[Co(C$_{2}$H$_{4}$NO$_{2}$)(H$_{2}$O)$_{4}$]⁺ cation in water, octahedral, quartet, ligand bound by 1 amine N and 1 carboxyl O; ligand, in any protonation state: glycinate | ωB97M-V/SMD//B3LYP-D4 with no outer waters | Wiberg bond order from Co to the ligand's carboxyl O 0.20 | Wiberg bond order from Co to the ligand's amine N 0.21 | lowest Wiberg bond order from Co to water 0.14 | highest Wiberg bond order from Co to water 0.15